DFT results

[PET-OMat-S (machine-learned potential)] Ti6Si2P (P-62m): lowest Γ-point phonon frequency excluding acoustic modes (imaginary reported as negative) = 165.9 cm⁻¹